- NbHCl₄ + H₂ → NbH₂Cl₃ + HCl (gas-phase protonolysis): ωB97X-D3(BJ) newly formed Nb–H bond distance in product 1 1.72 Å, Mayer bond order of the new Nb-H bond in the first product 0.94, Hirshfeld charge q(Nb) in the first product 0.67 e, r_H–Cl (new bond in product 2) 1.28 Å, Mayer bond index for the H-Cl bond formed in the second product 0.99
- cubic zinc monoselenide, interstitial Ar atom: r²SCAN with HSE06 band edges (remark: the carriers may be the host's own; a lower state may be missing) upper limit of the stable charge-state range 2 e, lowest stable defect charge state 0.00 e
- SnSSe (S-Sn-Se upward) on PtSe₂, AbC AcB stacked heterobilayer, bottom-up stacking notation, uppercase anions, strained into a commensurate 1×1 cell: rev-vdW-DF2 (remark: not checked against measurements; rough, as the gap is nearly or fully closed) out-of-plane potential difference (top minus bottom, in vacuum) 428.9 mV, rigid-layer shear mode frequency 16.1 cm-1, interlayer breathing mode frequency in the rigid-layer approximation 25.4 cm-1
- atomic S on the Al/Ru-terminated RuAl(110) surface, 1.3 S atoms/nm², most stable site: RPBE on rescaled rev-vdW-DF2 geometries (remark: the same calculation in rev-vdW-DF2 missed its lab check on pure metals) S adsorption energy E_ads referenced to gas-phase H₂S minus H₂ (negative values are exothermic) -1.75 eV
- a Si dangling bond (backed by three Si) with added SH near the interface of Si2N2O on Si(001), 1.0 Å into the Si from interface 2: r2SCAN (remark: one site in one model; shallow levels aren't counted; a lower structure may be missing; its depth differs with its charge) stable defect charge state q from VBM to CBM of Si 0.00 e
- CuAu-I ordered InGaAs2 (space group P-4m2), Sb on Ga's site, net spin 0 μB at charge +2 and 1 μB at charge +1: r²SCAN + one-dimensional multiphonon theory with HSE06 coupling (remark: such values missed their lab check badly, and real capture can be far faster) direct non-radiative multiphonon capture cross-section for electrons at 300 K, defect initially in charge state +2 1e-13 cm²
- ferroelectric lithium metaniobate, Rh substitutional on Nb: r2SCAN (remark: the spin is unsure) number of unpaired electrons in the +2 charge state 2, number of unpaired electrons in the +1 charge state 3, number of unpaired electrons in the 0 charge state 2, number of unpaired electrons in the -1 charge state 1, number of unpaired electrons in the -2 charge state 0.0, μ_Rh in the PAW sphere at defect charge state q = +2 1.01 Bohr magnetons
- splitting in aqueous solution, by the F⁻ anion with the NH₄⁺ cation, of the Si–N bond in the SiH(OH)₂-NHSiH₃ cluster used to model silicon nitride, explicit solvation by 3 extra waters, 1 molar etchant in preassociated form, associative channel: PBE0-D3(BJ)/SMD//B3LYP-D4 (remark: this method missed its lab check; ωB97M-V's Si-N barriers are far below those from measured etch rates) effective activation Gibbs energy at 25 °C (maximum rise above the lowest preceding minimum, reactants included) 50.2 kJ/mol, log10(k_Eyring/s⁻¹) per bond at 25 °C with 1 mol/L pre-associated etchant 4.0
- ZrO₂(001) (monoclinic, hydroxylated, bridging OH at 7.5 nm⁻²), C atom (in C7H12HfNO; bonded to H, 2 C and Hf; one of 5 alike) of the adsorbed product of the step O-Hf(C5H5)(NMe2)2* + H2O → O-Hf(C5H5)(NMe2)(OH)* + HNMe2 (earlier: HfCp(NMe2)3 binds at O-H and loses NMe2 as HNMe2), surface coverage 0.93 nm⁻²: r²SCAN on r²SCAN+rVV10 geometries (remark: the product may have lower forms) C Bader charge (ground state) -0.06 e, Bader charge on core-ionised C, counting the hole's positive charge -1.25 e, extra electrons in the adsorbate's Bader volumes with the core hole relative to the ground state (overestimate of charge transfer) 0.18, initial-state C 1s CLS range over like atoms (max − min) 0.11 eV
- 4H-SiC slab with a bare (11-20) face, C atom (in C2H5Zn; bonded to 3 H and C) of reacted ZnEt2 (split into C2H5Zn (on C and Si) and C2H5 (on Si)), surface coverage 0.93 nm⁻²: r²SCAN ΔSCF on r²SCAN+rVV10 geometries (remark: its lab check passed, but had no case like this; other products may be lower) C 1s core-level binding energy (CLBE, from the surface's pre-adsorption vacuum level, aligned to one measured peak) 290.23 eV, C 1s CLS relative to the substrate component 2.43 eV, initial-state contribution to the C 1s core-level shift relative to the substrate peak 0.81 eV, relaxation contribution to the C 1s chemical shift with respect to the substrate peak 1.62 eV
- zincite (zinc monoxide), N-Li pair (N_O–Li_Zn), charge -1, spin 1/2, about C3v symmetry, nucleus: O with 4 Zn at 1.96 to 2.02 Å, 3.07 Å from the atom with the most spin, mean of 3 alike: HSE06 p-orbital spin population in the atom's PAW sphere 0.019 electrons
- Si(110) surface with each topmost Si atom bonded to one H atom, etch step (*Si)(*SiH)SiF2 + H2O2(g) → (*SiH)SiF2(OH) + *Si(OH) (H2O2 breaking the Si-Si back bond; once the site has reacted with 1 HF), lateral cell size: 1.25 nm²: r²SCAN+rVV10 (remark: its k-points omit Γ, so the gap may be too wide) vacuum-referenced highest occupied eigenvalue of the slab prior to the step -5.50 eV, position of the slab's lowest empty level prior to reaction, with the vacuum level set to zero -3.45 eV, vacuum-referenced energy of the slab's highest occupied state after reaction and desorption of any volatile product -5.42 eV, lowest unoccupied orbital energy ε_LUMO of the slab relative to E_vac (post-step, any volatile product removed) -3.33 eV
- unsaturated bond on a Ga atom bonded to three N atoms, close to the interface of HfO₂ on GaN(0001), 0.7 Å into the GaN from interface 1, the Ga face, (0001), of GaN against HfO2, total charge 0, reaction: Ga-H → bare Ga + H on a nearby anion: HSE06 (remark: one path at one site in one model; not checked against measurements) energy barrier from the initial state to the transition state 2.19 eV
- Al₂O₃ on (0001) GaN, Ga vacancy (charge -1; spin moment 2 μB; 6.1 Å into the GaN from the interface at the Ga face (0001) of GaN; nearest its centre are N at 2.0 Å, N at 2.1 Å and N at 2.2 Å) in a stack: PBEsol on HSE06 geometries (remark: atoms' shifts narrowly missed their lab check; one small model of the interface; the glass has partly ordered) initial-state N 1s BE with the defect minus that without it, for one atom 2.0 Å from the defect center -0.99 eV, initial-state N 1s BE with the defect minus that without it, for one atom 2.1 Å from the defect center -1.30 eV, defect-induced N 1s core-level binding energy shift (initial-state approximation, single atom at 2.2 Å from the defect centre, lower-valued of 2 groups there) -0.26 eV, defect-induced N 1s BE shift without final-state effects (one atom 2.2 Å from the defect center, higher signed value of the 2 site types there) -0.17 eV, initial-state Ga 2p BE with the defect minus that without it, for one atom 3.0 Å from the defect center -0.51 eV, defect-induced initial-state Ga 2p core-level shift averaged over 2 atoms at 3.1 Å from the defect centre, 3rd highest of the 3 groups at that distance -0.62 eV
- rhenium-doped 2H-MoS₂ (P63/mmc) at a doping level of 7.7×10²⁰ atoms/cm³ (4.17% Mo-site substitution), bulk layered compound, periodic impurities in the neutral charge state, lattice vectors from r2SCAN+rVV10 before doping, SOC off: HSE06 on r²SCAN+rVV10 geometries (remark: not checked against measurements) Fermi level position above the conduction band edge of the undoped host in the rigid-band approximation (RBA) at the same electron count 0.083 eV, g(EF) of the undoped host in the rigid-band model at equal electron concentration 1.2e+22 per eV per cm³
- bare, unpassivated (110) GaAs, As atom (bonded to 3 H, and to Ga of the surface) of intact adsorbed AsH3, surface coverage 0.74 nm⁻²: HSE06 ΔSCF on r²SCAN+rVV10 geometries (remark: its lab check passed, but had no case like this; its calibration, in a metal, may not carry over) As 3d5/2 core-level binding energy (CLBE, from the surface's pre-adsorption vacuum level, aligned to one measured peak) 48.17 eV
- amorphous mixed oxide of indium, gallium and zinc in the atomic proportions 1:3:6, O atom (neighbours Ga at 1.83 Å (which has 4 O), Ga at 1.83 Å (4 O), Zn at 1.95 Å (4 O)), defect-free quenched configuration #5, spectral broadening 1 eV, measured ZnO peak used as the energy calibration standard: r²SCAN with half a core hole (remark: such values missed their lab check; a learned potential made the glass) O K-edge absorption onset at a cross section of 0.25 Mb 532.87 eV, centroid energy of the O K-edge absorption spectrum between 528 and 548 eV 539.42 eV, oxygen K-edge absorption peak energy (1st of 2 peaks) 537.2 eV, hν at the 2nd of 2 O K-edge absorption maxima 544.6 eV
- adsorbed AlHF₂ on Pt(111): detailed balance with unit sticking on rev-vdW-DF2 (remark: this method missed its lab check on binding energies) log10 of the thermal desorption rate constant k_des in s⁻¹ at 200 °C 6.7, log10 of the thermal desorption rate constant k_des in s⁻¹ at 300 °C 8.2, log10 of the thermal desorption rate constant k_des in s⁻¹ at 400 °C 9.2
- AlN(0001) with 75% of the surface Al atoms terminated by NH₂ and 25% by NH₃, after adsorption of 8.0 HCl/nm², in-plane supercell area: 1.00 nm2: HSE06//r²SCAN+rVV10 (remark: the polar slab has an unscreened field) valence band maximum of the slab's upper half relative to vacuum -6.90 eV
- hafnium zirconate (space group Pc, monoclinic), Zn substitutional on Hf, polar orthorhombic phase, Hf and Zr in alternate (001) planes, charge -1, spin 1/2, about C1 symmetry, nucleus: O with 2 Zr at 2.05 to 2.14 Å and 1 Hf at 2.15 Å, 2.77 Å from the atom with the most spin: r²SCAN on HSE06 geometries (remark: this charge is never the stable one) quadrupolar coupling constant χ of oxygen-17 2.10 MHz, Voronoi atomic spin population ρ 0.027 electrons
- amorphous mixed oxide of indium, gallium and zinc in the atomic proportions 1:4:1, Ga atom (bonded to 4 O at 1.85 to 1.88 Å), quenched structure 6, no defects: r2SCAN (remark: such values missed their lab check; a learned potential made the glass) C_Q(⁷¹Ga) 16.4 MHz, EFG asymmetry parameter η 0.78
- activated complex of the insertion RhH(CO)₄(g) + SiCl₂(g) → Rh(SiHCl₂)(CO)₄(g), along the singlet reaction coordinate: ωB97X-D3(BJ) breaking Rh–H bond length 1.77 Å, Mayer bond order of the scissile rhodium–hydrogen bond 0.46, r_Rh–Si (forming bond) 2.87 Å, Mayer bond order between the bond-forming Rh and Si atoms 0.28, r_Si–H (forming bond) 1.79 Å, Mayer bond order between the bond-forming Si and H atoms 0.48
- adsorbed MoO₂Br₂ on Si-terminated Mo₃Si(110) carrying 7.4 pre-adsorbed Cl per nm², periodic surface cell of 1.35 square nanometres: rev-vdW-DF2 (remark: the layer rearranges into a higher form than its reference, and a lower one may exist) q_Bader(ads) -0.44 e, adsorption-induced work function change 0.11 eV, harmonic ν_max of the adsorbate 992 cm-1
- hydroxyl-covered anatase TiO₂(001) with a terminal OH density of 4.7 × 10¹⁴ cm⁻², surface O atom (bonded to Ti, and to Ti of the adsorbate; accepting an H bond from O; 0.1 Å below the adsorbate-free surface's top heavy atom; one of 2 alike) beside the adsorbed product of the step O-H* + O-Ti(NEtMe)3* → (O)2Ti(NEtMe)2* + HNEtMe (earlier: Ti(NEtMe)4 binds at O-H and loses NEtMe as HNEtMe), surface coverage 0.78 nm⁻²: PBEsol ΔSCF on r²SCAN+rVV10 geometries (remark: its lab check passed, but had no case like this; the real surface's full reconstruction is left out; the product may have lower forms) O 1s core-level binding energy (CLBE, from the surface's pre-adsorption vacuum level, aligned to one measured peak) 535.83 eV, O 1s CLS relative to the substrate component 0.15 eV
- amorphous mixed oxide of indium, gallium and zinc in the atomic proportions 1:1:2, O atom (of those within 4 Å) whose 1s level changes most at an O vacancy (charge +2): HSE06 ΔSCF on r²SCAN geometries (remark: not checked against measurements; a learned potential made the glass; without the cell's charged background, about 0.2 eV higher per unit of positive charge; some sites aren't minima in HSE06; most sites include a lasting rearrangement of the glass) average O 1s binding energy shift of the 3 O atoms coordinated by 1 In, 1 Ga and 1 Zn, with respect to the O average in the defect-free film 0.58 eV
- aqueous cleavage of the Al-O bond of Al(OH)₂(H₂O)-OAl(OH)₂(H₂O) (a cluster model of Al₂O₃) by oxalic acid, with 3 extra explicit water molecules and 1 M etchant, route where the new group first attaches to the metal: LC-ωPBE-D3(BJ)/SMD//B3LYP-D4 (remark: this method missed its lab check; includes the metal's uptake of water; the metal may hold too few waters; forms with a further bridge, which can be much lower, were left out) complexation free energy at 25 °C (reactant complex minus separated reactants) -49.1 kJ/mol, G(TS1) − G(separated reactants) for Al–O formation at 25 °C -13.7 kJ/mol, Gibbs free energy of the first intermediate (bond intact, new non-water ligand on the metal) relative to the separated reactants at 25 °C -56.8 kJ/mol, relative free energy of TS2 at 25 °C (Al-O bond formation, separated reactants taken as zero) -34.5 kJ/mol
- zinc-blende GaP (space group F-43m), Pt on Ga's site, charge -2, spin 1/2, about Cs symmetry, nucleus: P with 3 Ga at 2.31 to 2.33 Å and 1 Pt at 2.32 Å, 2.32 Å from the atom with the most spin, mean of 2 alike: DD-PBE0 on HSE06 geometries Voronoi atomic spin population ρ 0.051 electrons
- amorphous Ru₄₆W₂₈N₂₆ with one Ru atom replaced by Na, avg. over sites: RPBE on r²SCAN geometries (remark: not checked against measurements; a learned potential made the glass; the glass settled further at some sites; only 2 sites gave a value) substitutional defect formation energy (bulk Na and bulk Ru reservoirs) 1.51 eV
- GaAl7N8 (space group Cm), Pd on Ga's site, an ordered alloy, with the pure elements as reservoirs: HSE06 (remark: a hybrid suits this metal reservoir poorly; not checked against measurements) formation energy (charge -2, Fermi level at VBM) 11.37 eV, formation energy (charge -3, Fermi level at VBM) 15.71 eV
- SiH3SiH2 adsorbed on Ir(111) precovered with 7.8 Cl per nm², 1.03 nm² cell: rev-vdW-DF2 (remark: this method missed its lab check on clean surfaces; a bond is so stretched that an adsorbate may be little more than its pieces; the search may have missed a lower arrangement of the layer) reaction energy of formation from gaseous SiH₄ and gaseous H₂ -2.26 eV
- InGaZnO₄ with an amorphous structure, O atom (bonded to 2 In and 2 Ga; to 2 Ga and 1 Zn without the defect; 1.70 Å from the defect) at an O vacancy with one H 4.1 Å away (charge -1; as H on metal; the missing O was bonded to 2 Ga and 1 Zn; the metals nearest to the vacant site are In at 2.0 Å, In at 2.1 Å, In at 2.4 Å, Ga at 2.8 Å and Ga at 3.5 Å): r2SCAN (remark: not checked against measurements; a learned potential made the glass; it may ionize in a larger cell; metals trap two of the electrons, and in HSE06 such forms are almost never as stable as charge +1; without the cell's charged background, about 0.2 eV higher per unit of positive charge; with the core hole its sign may differ) initial-state contribution to the O 1s binding energy shift from the average over O atoms in the defect-free film 0.13 eV, O 1s binding energy shift without final-state effects, relative to the same atom in the absence of the defect 0.11 eV
- amorphous In-Ga-Zn oxide (In:Ga:Zn = 3:2:1), Ga atom (bonded to 4 O; to 5 O without the defect; 3.85 Å from the defect) at interstitial H (charge -1; as H on metal; nearest metals Ga at 1.6 Å, In at 2.3 Å, Zn at 2.7 Å, In at 2.8 Å and In at 3.3 Å): r2SCAN (remark: not checked against measurements; a learned potential made the glass; usually not the lowest form at this charge; without the cell's charged background, about 0.2 eV higher per unit of positive charge; with the core hole its sign may differ) initial-state contribution to the Ga 1s binding energy shift from the average over Ga atoms in the defect-free film -0.12 eV, Ga 1s binding energy shift without final-state effects, relative to the same atom in the absence of the defect -0.01 eV